Computed values

compound	case	method	C-H distance in the transition state (breaking bond) [Å]	magnitude of the transition state's imaginary frequency (rigid slab) [cm-1]	net Bader charge on the adsorbate in the transition state [e]	zero-point correction to the forward barrier [eV]
reaction Rh(cod)(Cp)* → Rh(cyclo[CCHCHCHCH])(cod)* + H* on Rh(111) precovered with 7.6 CO per nm²	1.57 nm² cell, cod: 1,5-cyclooctadiene	rev-vdW-DF2	1.66	671	0.54	-0.16
chd* → cyclo[CH₂CHCHCHCHCH]* + H* on Ru(0001) with 5.9 CH₃ nm⁻² preadsorbed	1.02 nm² cell, chd: 1,3-cyclohexadiene	rev-vdW-DF2	1.50	885	-0.42	-0.13
dissociation of adsorbed HCOOH into adsorbed COOH and H on C₆H₆-precovered Mo(321) (1.2 C₆H₆ per nm²)	1.67 nm² cell	rev-vdW-DF2	1.42	524	-0.96	-0.13
the reaction Ir(C2H4)2(acac)* → Ir(CH3C(O)CC(CH3)O)(C2H4)2* + H* on Ir(111) precovered with 7.4 Si per nm²	1.61 nm² cell, acac: acetylacetonate	rev-vdW-DF2	1.48	1064	-1.89	-0.19